Computed values

Crystal, Symmetry, System, Functional, Remark, "Segregation energy at a site with 6 carbon neighbours, 1.0 Å from the fault centre [eV]", "Segregation energy at a site with 4 carbon neighbours, 3.4 Å from the fault centre [eV]", "Segregation energy at a site with 4 carbon neighbours, 9.0 Å from the fault centre [eV]"
cubic carbon (C), Fd-3m, "interstitial He atom at an intrinsic stacking fault (ISF) on (111), q = 0, with respect to the lowest-energy site in the bulk", r2SCAN (VASP), not checked against measurements, -1.460, 0.015, 0.000